DFT results

Within r2SCAN meta-GGA, AlScCO (R-3m, #166) is found to have a single-crystal elastic constant C11 of 373 GPa, a single-crystal elastic constant C12 of 82.5 GPa, a single-crystal elastic constant C13 of 106 GPa, a single-crystal elastic constant C33 of 330 GPa, a single-crystal elastic constant C44 of 123 GPa and a single-crystal elastic constant C14 of -2.2 GPa. Within r2SCAN meta-GGA, Mo<sub>2</sub>WV (P4/mmm, #123) is found to have a plasma frequency of 7.09 eV, a root mean square (RMS) electron velocity on the Fermi surface of 8.05 ×10⁵ m/s, a ρλ of 8.46 ×10⁻¹⁶ Ω m², a ħω_p,min of 6.99 eV, an ω<sub>p</sub>,max of 7.27 eV and a product of bulk resistivity and mean free path (ρ<sub>0λ</sub>) along the optimal axis of 7.97 ×10⁻¹⁶ Ω m². Within r²SCAN+U, PuRb<sub>2</sub>Br<sub>4</sub>F<sub>2</sub> (P-1, #2) is found to have a volume of 32 Å³ per atom. Sc3SbN2 (P63/mmc) was studied in r2SCAN meta-GGA, where its n(Sc 3d) per atom summed over filled states equals 1.7, its band center ε_3d − E<sub>F</sub> of occupied Sc states equals -3.35 eV, its n(Sb 5s) per atom summed over filled states equals 1.6, its band center ε_5s − E<sub>F</sub> of occupied Sb states equals -10.21 eV, its n(Sb 5p) per atom summed over filled states equals 3.6 and its band center ε_5p − E<sub>F</sub> of occupied Sb states equals -3.82 eV. Within HSE06 hybrid DFT, Cs<sub>6</sub>IBr<sub>5</sub> (C2/m, #12) is found to have a calculated E<sub>g</sub> of 5.2 eV. In<sub>3</sub>Au<sub>2</sub>Mg<sub>8</sub> (Cmmm, #65) was studied in r2SCAN meta-GGA, where its total DOS at the Fermi energy calculated with SOC equals 0.36 per eV per atom. Within r²SCAN+rVV10, Ti<sub>2</sub>HfS<sub>6</sub> (P-31m, #162) is found to have a single-crystal elastic constant C11 of 155 GPa, a single-crystal elastic constant C12 of 31.5 GPa, a single-crystal elastic constant C13 of 9.2 GPa, a single-crystal elastic constant C33 of 40.2 GPa, a single-crystal elastic constant C44 of 12.0 GPa and a single-crystal elastic constant C15 of 3.2 GPa. Within r²SCAN+U, Mn<sub>3</sub>LaSr<sub>2</sub>O<sub>9</sub> (C2/c, #15) is found to have a single-crystal elastic constant C46 of -30.5 GPa. GaOsThY (Amm2, #38) was studied in r2SCAN meta-GGA, where its width of the hyperbolic region equals 0.00 eV and its mean imaginary part of the interband dielectric function from 800 to 2500 nm equals 41. Within r²SCAN+rVV10, Ca2EuSbBr3 (P4/mmm) is found to have a nearest-neighbour Ca–Br distance of 3.05 Å, a nearest-neighbour Ca–Sb distance of 3.05 Å and a nearest-neighbour Eu–Br distance of 3.05 Å. Within r2SCAN meta-GGA, InPdRuZr (F-43m, #216) is found to have a partial DOS of Zr 4d states at E<sub>F</sub> per eV and Zr atom of 0.68, a partial DOS of Ru 4d states at E<sub>F</sub> per eV and Ru atom of 1.03, a partial DOS of Pd 4d states at E<sub>F</sub> per eV and Pd atom of 0.48, a partial DOS of In 5s states at E<sub>F</sub> per eV and In atom of 0.028 and a partial DOS of In 5p states at E<sub>F</sub> per eV and In atom of 0.42. Within r2SCAN meta-GGA, Ba3ScTi2O9 (P-3m1) is found to have a single-crystal elastic constant C11 of 279 GPa, a single-crystal elastic constant C12 of 96.8 GPa, a single-crystal elastic constant C13 of 86.2 GPa, a single-crystal elastic constant C33 of 262 GPa, a single-crystal elastic constant C44 of 84.4 GPa and a single-crystal elastic constant C14 of 3.4 GPa.